Computed values

Within SevenNet-0 (machine-learned potential), Ba2TiPbO6 (P4/mmm) is found to have a VRH shear modulus G of 75.74 GPa, a Hill-averaged Young's modulus of 187.2 GPa, an elastic modulus C11 of 218.0 GPa, an elastic modulus C12 of 65.16 GPa, an elastic modulus C13 of 66.48 GPa and an elastic modulus C33 of 232.4 GPa.

Within PET-OMat-S (machine-learned potential), Fe₃InO₆ (R3) (remark: without LO-TO splitting) is found to have a highest-frequency Γ mode without LO–TO splitting of 613 cm⁻¹.